{"compound": "Pd replacing Cu at the Σ5 (310) symmetric tilt boundary about [001] in the θ phase CuAl2", "system": "solute swapped for a Cu atom 2.0 Å from the plane of the boundary, one per 0.91 nm² of boundary area", "method": "r2SCAN meta-GGA", "remark": "not checked against measurements", "segregation energy from a substitutional site in bulk CuAl2 (negative if bound) [eV]": -0.02}